Calculated properties

| Compound | Symmetry | Theory | Remark | Hole eff. mass (directional harmonic avg.) [mₑ] |
|---|---|---|---|---|
| Pb3Sn2Se4S | Cm | r²SCAN | doubtful | 0.115 |